Calculated properties

With r²SCAN, we obtain for TmZr5 (space group P-62m) a density of 7.12 g/cm³, an energy above competing phases of 16 meV/atom and a states at Fermi level of 0.64 per eV per atom.
With a fit to the RPA's screening (on r²SCAN's bands), we obtain for Cs2Te3 (space group Cmc21) an inverse range of the screening of 1.06 Å⁻¹.